DFT results

monoclinic Ca₂BiScO₆ [P2₁/c, monoclinic], temperature: 300 by Boltzmann equation in the hybrid HSE06 → mean lattice thermal conductivity at 300 K by the Boltzmann equation in HSE06 4.13 W/(m K), lattice thermal conductivity in its worst direction at 300 K by the Boltzmann equation in HSE06 3.87 W/(m K), ratio of the best direction's lattice thermal conductivity to the worst's at 300 K by the Boltzmann equation in HSE06 1.18, mean width of the phonons, as a share of their frequency, at 300 K by the Boltzmann equation in HSE06 2.63 %, share of the lattice thermal conductivity that is tunnelling between modes at 300 K by the Boltzmann equation in HSE06 12.82 %
Y6Mg5Sn [Cmmm] by Ziman's formula (on r²SCAN's electron-phonon coupling, with PBEsol's spin-orbit correction) → rise of the phonon-limited resistivity with temperature at 300 K in r2SCAN, with any correction for spin-orbit coupling 0.357 % per K
trigonal BaMg₂Sb₂ [P3̄m1, trigonal] by Boltzmann equation in the hybrid HSE06 → share of the lattice thermal conductivity that is tunnelling between modes at 300 K by the Boltzmann equation in HSE06 0.79 %, ratio of the best direction's lattice thermal conductivity to the worst's at 300 K by the Boltzmann equation in HSE06 1.10, lattice thermal conductivity in its worst direction at 300 K by the Boltzmann equation in HSE06 5.70 W/(m K), mean width of the phonons, as a share of their frequency, at 300 K by the Boltzmann equation in HSE06 0.91 %, mean lattice thermal conductivity in HSE06 at 300 K 6.08 W/(m K)
cubic Ti₂NbPd [Fm3̄m, cubic] by r2SCAN → shear modulus 54 GPa, Young's modulus 145 GPa
orthorhombic Hf₄O [Cmce, orthorhombic] by r2SCAN → bulk modulus 146 GPa
pseudowollastonite-type SrSiO₃ by DD-r²SCANH with spin-orbit coupling → excess of the least direct gap over the band gap by DD-r2SCANH 0.06 eV
rhombohedral Sr₃LaTa₃O₁₂ [R3m, rhombohedral] by MPB, on r²SCAN with the gap of HSE06 → shortest wavelength at which a waveguide's dispersion is anomalous 592 nm
orthorhombic Tm₄Bi₃Te(201) slab [Cmmm, orthorhombic] by r²SCAN+rVV10 → surface energy 0.66 J/m²
tetragonal NaPt₃Be₂ [P4/mmm, tetragonal] by r2SCAN → theoretical band gap 0.00 eV
tetragonal Ag₂GaBS₄ [I4̄, tetragonal] by Boltzmann equation in r²SCAN → mean lattice thermal conductivity at 300 K by the Boltzmann equation in r2SCAN 0.91 W/(m K), lattice thermal conductivity in its worst direction at 300 K by the Boltzmann equation in r2SCAN 0.75 W/(m K), ratio of the best direction's lattice thermal conductivity to the worst's at 300 K by the Boltzmann equation in r2SCAN 1.32, mean width of the phonons, as a share of their frequency, at 300 K by the Boltzmann equation in r2SCAN 3.60 %, share of the lattice thermal conductivity that is tunnelling between modes at 300 K by the Boltzmann equation in r2SCAN 15.29 %
orthorhombic ZrTi₂Sb(131) slab [Cmcm, orthorhombic] by r2SCAN → work function 4.03 eV
cubic Tb₄PdGa₁₂ [Im3̄m, cubic] by r²SCAN, for the best-conducting or the mean polarisation → energy of the lowest plasmon for the best-conducting or the mean polarisation 14.39 eV